Simulation summary

| Compound | Space group | Case | Functional | Remark | Result |
|---|---|---|---|---|---|
| β-zirconium molybdate | - | - | r2SCAN+rVV10 | - | calculated minimum direct energy gap 3.412 eV |
| Hg6SSe4Te | P3m1 | - | PET-MAD-S 1.6 (machine-learned potential) | - | B_0 46 GPa |
| CuAg2Al | I4/mmm | - | HSE06 | doubtful: it relaxed to a cell whose proportions differ from the given one's by over 8% | density of states N(E) averaged over approximately E_F ± 0.2 eV 0.232 states/eV per atom; average band velocity magnitude at E_F 14.97 10⁵ m/s; arithmetic mean of the Voigt and Reuss shear moduli 26.69 GPa; polycrystalline Young's modulus (Hill) 73.86 GPa; C11 136.6 GPa; C12 80.98 GPa |
| Ru2Ir | Immm | - | r2SCAN-L | - | cell volume per atom 14.0 Å3/atom |
| Ta5NbS6 | P-31m | - | PET-OMat-S (machine-learned potential) | - | ΔH_f -0.74 eV per atom |
| calcium indate | Fd-3m | - | HSE06 | - | frequency of the lowest Γ-point optical mode (negative values denote imaginary frequencies) 97.09 cm^-1 |
| Nb3Ru | Fm-3m | - | PET-MAD-S 1.6 (machine-learned potential) | - | ΔH_f -0.20 eV per atom |
| D03 Fe3Ga | Fm-3m | - | HISS | doubtful: the result may have an error that comes from the set-up or the analysis; without LO-TO splitting | maximum zone-center phonon frequency (no LO-TO splitting) 206 cm^-1 |
| LaPdAl | P-6m2 | - | MACE-MPA-0 (machine-learned potential) | - | B_0 64 GPa |
| Ca3PBr3 | Pm-3m | - | HSE06 | - | calculated minimum direct energy gap 2.575 eV |
| Au2HPS4 | P1 | +3% biaxial strain in the (001) plane, other dimensions held | HSE06 | - | calculated bandgap 3.21 eV |
| Pt2Ni3Co | P3m1 | - | EAM (force field) | - | B_0 181 GPa |